With r²SCAN, we obtain for Co₂ZnAl₃ (No. 123) a field gradient Vzz (Co) of 0.95 ×10²¹ V/m², a field gradient's asymmetry (Co) of 0.00, a quadrupole coupling size (Co) of 9.66 MHz, a highest NQR line (Co) of 2.07 MHz, a field gradient Vzz (Zn) of -2.13 ×10²¹ V/m² and a field gradient's asymmetry (Zn) of 0.00. With r²SCAN+U, we obtain for BaVMoO₆ (No. 5) a hole mass (along b) of 3.4 m_e, a hole mass (at 23° from a) of 4.5 m_e and a hole mass (at 18° from [101]) of 15 m_e.